DFT results

Calculations on Ta-for-Mo substitution in a freestanding 2H-phase MoS2 monolayer with rev-vdW-DF2 yield a favored charge state with the Fermi energy at the gap centre of -1 e.
With rev-vdW-DF2, we obtain for interstitial carbon within the layer of free-standing single-layer 2H-MoTe2 a favored charge state with the Fermi energy at the gap centre of 0.00 e.
With rev-vdW-DF2, we obtain for Ag-for-Se substitution in a freestanding 2H-phase MoSe2 monolayer a favored charge state with the Fermi energy at the gap centre of 0.00 e.
Calculations on Ru on W's site beside a vacancy of Se in free-standing monolayer 2H-WSe2 with dielectric-dependent range-separated hybrid r2SCAN yield a favored charge state with the Fermi energy at the gap centre of 0.00 e, a most positive stable charge state of 1 e and a minimum stable defect charge q_min of -1 e.
With hybrid DFT (HSE06), we obtain for Cl adatom on free-standing monolayer h-BN a favored charge state with the Fermi energy at the gap centre of -1 e, a most positive stable charge state of 0.00 e and a minimum stable defect charge q_min of -1 e.
Calculations on Sn adatom on free-standing monolayer 2H-WS2 with dielectric-dependent range-separated hybrid r2SCAN yield a favored charge state with the Fermi energy at the gap centre of 0.00 e, a most positive stable charge state of 2 e and a minimum stable defect charge q_min of 0.00 e.